{"compound": "clean (0001) surface of ruthenium", "system": "inhibitor layer of (dimethylamino)trimethylsilane (bound by SiMe3(NMe2) → SiC5H14N* + ½ H2), 1.57 nm² of surface per supercell", "method": "optB88-vdW//r²SCAN+rVV10", "remark": "r2SCAN+rVV10 missed its lab check on layers' densities and losses", "reaction energy per added molecule (from 0 to 0.6 per nm²) [eV]": -1.29, "reaction energy per added molecule (from 0.6 to 1.3 per nm²) [eV]": -1.07, "reaction energy per added molecule (from 1.3 to 1.9 per nm²) [eV]": -1.02, "reaction energy per added molecule (from 1.9 to 2.5 per nm²) [eV]": 0.00}
{"compound": "uncoated TiN(100) substrate", "system": "ordered monolayer of the phosphonic acid C6H7O3P (R-PO(OH)2 → RPO3* + H2, R = phenyl)", "method": "r²SCAN+rVV10 on rev-vdW-DF2 geometries", "remark": "not checked against measurements; a small difference, which magnifies errors", "reaction energy per added molecule (on going from 3.20 to 3.74 per nm², negative if favourable) [eV]": -1.2, "reaction energy per added molecule (on going from 3.74 to 4.48 per nm², negative if favourable) [eV]": -3.2}
{"compound": "bare Cu(111)", "system": "inhibitor layer of 1,2-ethanedithiol (bound by ethanedithiol → C2H5S2* + ½ H2), 1.48 nm² cell", "method": "r²SCAN+rVV10", "remark": "this method missed its lab check on layers' densities and losses", "reaction energy per added molecule (from 4 to 4.7 per nm²) [eV]": -1.18, "reaction energy per added molecule (from 4.7 to 5.4 per nm²) [eV]": -1.12, "reaction energy per added molecule (from 5.4 to 6.1 per nm²) [eV]": -1.55, "reaction energy per added molecule (from 6.1 to 6.7 per nm²) [eV]": 0.83}
{"compound": "amorphous SiO2 with 4.1 OH per nm²", "system": "inhibitor layer of (3-aminopropyl)triethoxysilane (bound by APTES + H* → SiC7H18NO2* + C2H6O), 1.45 nm² cell", "method": "HSE06-D3(BJ)//r²SCAN+rVV10", "remark": "r2SCAN+rVV10 missed its lab check on layers' densities and losses; one patch of a glass that a learned potential made; the slab has a lower form", "reaction energy per added molecule (from 0 to 0.7 per nm²) [eV]": -1.52, "reaction energy per added molecule (from 0.7 to 1.4 per nm²) [eV]": -1.36, "reaction energy per added molecule (from 1.4 to 2.1 per nm²) [eV]": -0.26}